Crystal & System & Method & Remark & Result \\
\hline
near-interface Si dangling bond with one O and two Si back-bonds at SiO$_{2}$-covered Si$_{0.75}$Ge$_{0.25}$(001) strained to Si & 0.7 Å into the Si0.75Ge0.25 from interface 2, total charge 0, reaction: Si• + HF → Si-F + H & HISS & one path at one site in one model; the released atom ends up bonded, not free; not checked against measurements & ΔE$_{IS}$ vs. DB⁰ + HF(g) 0.44 eV; TS energy referenced to the separated reactants, neutral dangling bond and gas-phase HF 1.45 eV; final-state energy relative to the isolated neutral dangling bond and gas-phase HF -0.30 eV; ΔE(∞), reactants and products each at infinite separation 0.21 eV \\
Si dangling bond (backed by one Ge, one O and one Si) near the interface of HfO$_{2}$/SiO$_{2}$ on Si$_{0.75}$Ge$_{0.25}$(001) strained to Si & 0.6 Å into the Si0.75Ge0.25 from interface 1, the upper (001) face of Si0.75Ge0.25 against SiO2, total charge 0, reaction: Si• + HF → Si-F + H & RPBE & one path at one site in one model; the released atom ends up bonded, not free; the reactants have a lower arrangement; not checked against measurements & ΔE$_{IS}$ vs. DB⁰ + HF(g) 0.29 eV \\
Si-centred dangling bond with O₂Si back-bonds near the interface of SiO$_{2}$ grown on Si(110) & 1.4 Å into the amorphous SiO2 from interface 1, total charge 0, reaction: Si• + HF → Si-F + H & RPBE & one path at one site in one model; the released atom ends up bonded, not free; not checked against measurements & ΔE$_{IS}$ vs. DB⁰ + HF(g) 0.38 eV; final-state energy relative to the isolated neutral dangling bond and gas-phase HF -0.70 eV; ΔE(∞), reactants and products each at infinite separation -0.21 eV \\
C dangling-bond center (C occupying an outermost-layer Si site, three back bonds to C) near the interface in model 4 of SiO$_{2}$ on the (0001) and (000-1) faces of 4H-SiC & 0.9 Å into the 4H-SiC from interface 1, the Si face, (0001), of 4H-SiC against SiO2, total charge 0, reaction: C• + HF → C-F + H & r²SCAN+rVV10 & one path at one site in one model; not checked against measurements & ΔE$_{IS}$ vs. DB⁰ + HF(g) -0.43 eV; TS energy referenced to the separated reactants, neutral dangling bond and gas-phase HF 2.01 eV; final-state energy relative to the isolated neutral dangling bond and gas-phase HF 1.24 eV; ΔE(∞), reactants and products each at infinite separation 1.34 eV \\